{"formula": "C at the Rh(111)/TiN(111) coincidence interface with N-terminated TiN", "case": "solute replacing Rh, d = 2.0 Å from the interface plane, solute density 1/1.00 nm⁻², coincidence cell 16:13, twist 13.9°, ε(TiN) = -0.4%, -0.4%", "xc": "r²SCAN", "remark": "not checked against measurements; an idealized interface, with no sites tried inside the TiN; the solute relaxes over 1 Å off that site", "solute trapping energy relative to an interstitial site in bulk Rh, negative if trapped [eV]": -0.10}
{"formula": "H at the Σ3 symmetric tilt boundary with (111) boundary plane and [1-10] tilt axis in fcc Rh", "case": "0.75 nm² per solute atom", "xc": "RPBE", "remark": "the same calculation in r2SCAN missed its lab check", "min E_seg vs. interstitial solute in bulk Rh (E_seg < 0: segregation favored) [eV]": 0.01}
{"formula": "H at the Rh(111)/TaN(0001) coincidence interface with N-terminated WC-type TaN", "case": "one impurity atom per 1.00 nm², near-coincidence match of 16:13 surface cells, in-plane rotation 13.9°, misfit accommodated by straining TaN 1.5% and 1.5%", "xc": "r²SCAN", "remark": "not checked against measurements; an idealized interface, with no sites tried inside the TaN", "min E_seg vs. interstitial solute in bulk Rh (E_seg < 0: segregation favored) [eV]": -0.19}